B4 ZnO, vacancy–indium defect pair (V_Zn–In_Zn), charge +1, spin 1, about Cs symmetry, nucleus: O with 4 Zn at 1.95 to 1.98 Å, 3.01 Å from the atom with the most spin, mean of 2 alike
functional: HSE
net p spin on the atom (in its PAW sphere): 0.031 electrons

monoclinic HfO2 (P21/c), Li on Hf's site, charge -2, spin 1/2, about C1 symmetry, nucleus: O with 2 Hf at 2.14 to 2.21 Å and 1 Li at 2.18 Å, with the most spin
functional: HSE
remark: this charge is never the stable one
net p spin on the atom (in its PAW sphere): 0.695 electrons

β-Si3N4, hydrogen–carbon defect pair (H_i–C_N), charge -1, spin 1/2, on the N site with 3 Si at a mean 1.74 Å, about Cs symmetry, nucleus: N with 3 Si at 1.71 to 1.74 Å, 1.74 Å from the atom with the most spin, mean of 2 alike, the higher in isotropic coupling's size of 2 such
functional: HSE
remark: this charge is never the stable one
net p spin on the atom (in its PAW sphere): 0.018 electrons

Si2N2O (Cmc21), vacancy of N next to interstitial H, charge +1, spin 1/2, about C1 symmetry, nucleus: N with 3 Si at 1.70 to 1.73 Å, 3.17 Å from the atom with the most spin
functional: HSE
remark: this charge is never the stable one
net p spin on the atom (in its PAW sphere): 0.033 electrons

monoclinic Ga2O3, hydrogen–iron defect pair (H_i–Fe_Ga), charge +1, spin 5/2, on the Ga site with 6 O at a mean 2.00 Å, about Cs symmetry, nucleus: O with 2 Ga at 1.84 to 1.96 Å and 1 Fe at 1.92 Å, 1.92 Å from the atom with the most spin, mean of 2 alike
functional: HSE
net p spin on the atom (in its PAW sphere): 0.124 electrons

alpha-GaN, germanium dopant on a nitrogen site, charge +2, spin 3/2, about C3v symmetry, nucleus: N with 4 Ga at 1.90 to 1.97 Å, 3.25 Å from the atom with the most spin, mean of 6 alike
functional: HSE
net p spin on the atom (in its PAW sphere): 0.057 electrons

InGaZnO4 (P2/m), Al on Ga's site next to N on O's site, Ga and Zn ordered in rows, charge +2, spin 1/2, on the O site with 2 Ga and 2 Zn at a mean 1.99 Å, about Cs symmetry, nucleus: N with 1 O at 1.37 Å, 1 Al at 1.85 Å and 2 Zn at 2.11 to 2.12 Å, part of the defect and with the most spin
functional: HSE
net p spin on the atom (in its PAW sphere): 0.353 electrons

α-quartz SiO2, vacancy–zirconium defect pair (V_O–Zr_Si), charge +1, spin 1/2, about C1 symmetry, nucleus: O with 2 Si at 1.59 to 1.65 Å, 1.59 Å from the atom with the most spin
functional: HSE
remark: this charge is never the stable one
net p spin on the atom (in its PAW sphere): 0.057 electrons

HfZrO4 (Pc), gallium dopant on a hafnium site, polar orthorhombic phase, Hf and Zr in alternate (001) planes, charge 0, spin 1/2, about C1 symmetry, nucleus: O with 2 Hf at 2.02 to 2.23 Å and 1 Zr at 2.17 Å, 2.61 Å from the atom with the most spin
functional: HSE
remark: a lower, rearranged state exists
net p spin on the atom (in its PAW sphere): 0.067 electrons

theta-Al2O3, vacancy on the oxygen sublattice, charge +1, spin 1/2, on the O site with 3 Al at a mean 1.83 Å, about Cs symmetry, nucleus: O with 3 Al at 1.74 to 1.89 Å, 1.74 Å from the atom with the most spin, mean of 2 alike
functional: HSE
remark: this charge is never the stable one
net p spin on the atom (in its PAW sphere): 0.027 electrons

BN (F-43m), interstitial H, charge 0, spin 1/2, about C3v symmetry, nucleus: N with 1 H at 1.05 Å and 3 B at 1.52 Å, 2.36 Å from the atom with the most spin
functional: HSE
net p spin on the atom (in its PAW sphere): 0.126 electrons

rutile SnO2 (P42/mnm), N on O's site, charge +3, spin 1, about C1 symmetry, nucleus: O with 1 N at 1.27 Å and 2 Sn at 2.30 to 2.31 Å, 1.27 Å from the atom with the most spin
functional: HSE
remark: this charge is never the stable one
net p spin on the atom (in its PAW sphere): 0.349 electrons

antiferrodistortive SrTiO3, vacancy–vacancy defect pair (V_Ti–V_O), charge -1, spin 1/2, on the O site with 4 Sr and 2 Ti at a mean 2.49 Å, about C1 symmetry, nucleus: O with 2 Ti at 1.89 to 2.05 Å and 2 Sr at 2.73 Å, 5.04 Å from the atom with the most spin
functional: HSE
remark: this charge is never the stable one; some of the distortion may be the host's own
net p spin on the atom (in its PAW sphere): 0.015 electrons

c-In2O3, vacancy–zinc defect pair (V_In–Zn_In), charge -1, spin 1/2, on the In site with 6 O at a mean 2.18 Å and the In site with 6 O at a mean 2.19 Å, about C1 symmetry, nucleus: O with 4 In at 2.16 to 2.26 Å, 3.62 Å from the atom with the most spin
functional: HSE
net p spin on the atom (in its PAW sphere): 0.012 electrons

monoclinic ZrO2 (P21/c), tin dopant on a zirconium site, charge +1, spin 1/2, about C1 symmetry, nucleus: O with 3 Zr at 2.05 to 2.22 Å, 2.65 Å from the atom with the most spin
functional: HSE
net p spin on the atom (in its PAW sphere): 0.074 electrons

4H-SiC (P63mc), nitrogen–fluorine defect pair (N_i–F_C), 4H polytype, charge +1, spin 1/2, on the hexagonal site of C, about Cs symmetry, nucleus: N with 3 Si at 1.78 to 1.86 Å and 1 F at 1.96 Å, part of the defect and with the most spin
functional: HSE
remark: a lower, rearranged state exists
net p spin on the atom (in its PAW sphere): 0.503 electrons

zircon-type ZrSiO4, vacancy on the silicon sublattice, charge -1, spin 1/2, about C1 symmetry, nucleus: O with 1 O at 1.31 Å, part of the defect and with the most spin
functional: HSE
remark: the state is in doubt
net p spin on the atom (in its PAW sphere): 0.562 electrons

zinc-blende GaP, oxygen dopant on a phosphorus site, charge 0, spin 1/2, about C3v symmetry, nucleus: O with 3 Ga at 2.00 Å, part of the defect, 2.9 Å from the atom with the most spin
functional: HSE
net p spin on the atom (in its PAW sphere): 0.029 electrons

HfSiO4 (I41/amd), N on O's site next to interstitial H, charge +1, spin 1/2, about C1 symmetry, nucleus: N with 1 H at 1.03 Å, 1 Si at 1.75 Å and 2 Hf at 2.23 to 2.69 Å, part of the defect and with the most spin
functional: HSE
remark: this charge is never the stable one
net p spin on the atom (in its PAW sphere): 0.512 electrons

rutile GeO2 (P42/mnm), vacancy on the germanium sublattice, charge -1, spin 1/2, about Cs symmetry, nucleus: O with 2 Ge at 1.76 to 1.77 Å, 2.24 Å from the atom with the most spin, mean of 2 alike
functional: HSE
remark: the state is in doubt
net p spin on the atom (in its PAW sphere): 0.038 electrons